Calculations on Mg2Pt9Ge (P4/mmm) with r2SCAN yield an average Bader charge of Mg of 1.66 e, an average Bader charge of Pt of -0.46 e and an average Bader charge of Ge of 0.80 e. Calculations on Ba2Ni3As4 (Fmmm) with r2SCAN yield a Ba 5p orbital occupancy per atom of 6.0, a Ba 5p-band center vs. EF (occupied states) of -13.83 eV, a Ni 3d orbital occupancy per atom of 8.9, a Ni 3d-band center vs. EF (occupied states) of -1.87 eV, an As 4s orbital occupancy per atom of 1.8 and an As 4s-band center vs. EF (occupied states) of -10.88 eV. Calculations on Rb3PuBr6 (P2_1/c) with r2SCAN+U yield a formation energy relative to the convex hull of 14 meV atom⁻¹ and a calculated density of 4.00 g/cm^3. Calculations on S5I2O18 (C2/c) with r2SCAN+rVV10 yield an effective hole mass along a direction tilted 7° from the normal to the a–b plane of 9.0 m0, a m*h,b of 11 m0 and a hole effective mass at 7 degrees from the crystallographic a direction of 18 m0. With r2SCAN, we obtain for Ag4Cu3F10 (I4/mmm) a B/G ratio of 6.49, a speed of sound (longitudinal) of 4.16 km/s, a transverse wave speed cT of 1.49 km/s, a Debye velocity of 1.69 km/s, a Debye temperature TD of 215 K and a κ_min of 0.73 W/m-K. Calculations on K2Ni(SO4)2·6H2O (P21/c) with r2SCAN+U yield an average Bader charge of K of 0.90 e, an average Bader charge of Ni of 1.41 e, an average Bader charge of H of 0.64 e, an average Bader charge of S of 4.06 e and an average Bader charge of O of -1.36 e. Calculations on TmRh4B4 (P4_2/nmc) with r2SCAN yield a worst-axis ρ0λ of 15.6 ×10⁻¹⁶ Ω m². With r2SCAN, we obtain for Y4Ga3Si (Pmm2) an elastic constant C11 of 143 GPa, an elastic constant C12 of 53.6 GPa, an elastic constant C13 of 34.3 GPa, an elastic constant C22 of 129 GPa, an elastic constant C23 of 44.3 GPa and an elastic constant C33 of 158 GPa. With r2SCAN, we obtain for NdZnIn (P6_3/mmc) a ⟨ε2^inter⟩ (800–2500 nm) of 28. Calculations on Sr6AsP3 (P2_1/c) with r2SCAN+rVV10 yield an elastic constant C11 of 55.3 GPa, an elastic constant C12 of 24.8 GPa, an elastic constant C13 of 16.5 GPa, an elastic constant C22 of 81.1 GPa, an elastic constant C23 of 21.0 GPa and an elastic constant C33 of 45.2 GPa. Calculations on NbW (P4/nmm) with r2SCAN yield a K0 of 242 GPa. With r2SCAN+rVV10, we obtain for 1T-PdSe2 an ε2^inter(0.5 eV) of 48, an ε2^inter(0.75 eV) of 55, an ε2^inter(1 eV) of 49, an ε2^inter(1.25 eV) of 41, an ε2^inter(1.5 eV) of 34 and an ε2^inter(2 eV) of 31. Calculations on C10H11ClO3 (Cc) with r2SCAN+rVV10 yield a hole effective mass at 4 degrees from the crystallographic a direction of 4.2 m0 and an effective hole mass along a direction tilted 4° from the normal to the a–b plane of 20 m0. With r2SCAN, we obtain for Au14ZnSn (P4/mmm) a worst-axis ρ0λ of 12.3 ×10⁻¹⁶ Ω m². Calculations on Eu8In3 (P-1) with r2SCAN yield an elastic constant C45 of 0.0 GPa, an elastic constant C46 of 5.2 GPa and an elastic constant C56 of 0.6 GPa. Calculations on BiAlSCl4 (I-4) with r2SCAN+rVV10 yield a Bader volume averaged over Bi sites of 22.5 Å^3, a Bader volume averaged over Al sites of 4.5 Å^3, a Bader volume averaged over S sites of 29.1 Å^3 and a Bader volume averaged over Cl sites of 32.5 Å^3. With r2SCAN+U, we obtain for CsTl2NpBr6 (P2_1/c) a Np atomic magnetic moment μ(Np) of 3.78 μB. With r2SCAN, we obtain for Hf4GaC2Te (P-6m2) a Hf–C nearest-neighbor distance of 2.30 Å, a Hf–Te nearest-neighbor distance of 2.91 Å and a Hf–Ga nearest-neighbor distance of 2.94 Å. Calculations on La3Ru2Pd (P4/mmm) with r2SCAN yield a La 5d partial density of states at the Fermi level per eV per La atom of 0.25, a La 4f partial density of states at the Fermi level per eV per La atom of 0.039, a Ru 4d partial density of states at the Fermi level per eV per Ru atom of 0.48 and a Pd 4d partial density of states at the Fermi level per eV per Pd atom of 0.10. With r2SCAN+rVV10 shifted to the HSE06 gap, we obtain for Cs4Li2BiSb (P-6m2) a static refractive index n(0) of 2.67, an ε_inf of 7.16, a n(589 nm) of 3.05, a birefringence Δn at long wavelengths of 0.099, a birefringence at 589 nm of 0.827 and a direct absorption edge (α = 1 μm⁻¹) of 1.28 eV. Calculations on Nb2RuTe4 (C2/m) with r2SCAN yield a ⟨ε2^inter⟩ (800–2500 nm) of 23. Calculations on Y2TeO6 (P212121) with r2SCAN yield an electric field gradient Vzz at Te of -4.12 ×10²¹ V/m² and a tellurium electric field gradient (EFG) asymmetry parameter of 0.58. With r2SCAN, we obtain for MgCo3B2 (P6422) a Co 3d partial density of states at the Fermi level per eV per Co atom of 0.53 and a B 2p partial density of states at the Fermi level per eV per B atom of 0.11. With r2SCAN, we obtain for MoNi4Rh (F-43m) a Drude plasma frequency of 2.99 eV, a root mean square (RMS) electron velocity on the Fermi surface of 2.16 ×10⁵ m/s, a ρ0λ product of 13.3 ×10⁻¹⁶ Ω m² and a current spin polarisation P of -2 %. Calculations on Ba4CaB3N6 (Im-3m) with r2SCAN yield an ε2^inter(3 eV) of 0.21 and an ε2^inter(5 eV) of 1.4. With r2SCAN+rVV10, we obtain for K2PtBr4 (P4/mmm) an average Bader charge of K of 0.85 e, an average Bader charge of Pt of 0.32 e and an average Bader charge of Br of -0.50 e. Calculations on Ni2Ge (Pmmn) with r2SCAN yield an elastic constant C44 of 50.9 GPa, an elastic constant C55 of 63.1 GPa and an elastic constant C66 of 84.2 GPa. Calculations on zircon-type ScAsO4 (I41/amd) with r2SCAN yield a Bader volume averaged over Sc sites of 8.2 Å^3, a Bader volume averaged over As sites of 7.5 Å^3 and a Bader volume averaged over O sites of 13.4 Å^3. With r2SCAN+U, we obtain for ZnFeTi(PO4)3 (R3c) a formation energy relative to the convex hull of 9 meV atom⁻¹ and a calculated density of 3.48 g/cm^3. Calculations on YTaPd6 (P4/mmm) with r2SCAN yield an unscreened plasma energy of the conduction electrons of 2.22 eV, a minimum unscreened plasma energy over polarizations of 2.03 eV, a lowest-energy plasmon of 9.23 eV, a solar-weighted absorptance of an optically thick sample of 44 %, a luminous transmittance of a 10 nm thick film of 10 % and a bandwidth of hyperbolic dispersion of 0.00 eV. Calculations on Ba2MgAs2 (Ibam) with r2SCAN+rVV10 yield an electron effective mass along the c axis of 0.21 m0, an effective electron mass in the b direction of 0.58 m0 and an electron effective mass along [100] of 0.80 m0. Calculations on BiPaV2O8 (I-4m2) with r2SCAN yield a ΔHf of -2.66 eV/atom.